First-principles data

We ran r²SCAN on MnPt2 intermetallic (space group I4_1/amd) and found that its bulk modulus B0 is 206 GPa.